DFT results

gaseous Zr(SH)⁻, singlet, rearranged, anion of: (sulfanyl)zirconium by ωB97X-D3(BJ) => Zr–S interatomic distance 2.234 angstrom
gaseous Zr(SH)2, name: bis(sulfanyl)zirconium by ωB97X-D3(BJ) (remark: a ground state's spin is unsure) => centre-to-ligand Zr–S distance 2.417 angstrom, ∠S–Zr–S 133 deg
gaseous Zr(SH)⁺, triplet, cation of: (sulfanyl)zirconium by ωB97X-D3(BJ) => Zr–S interatomic distance 2.328 angstrom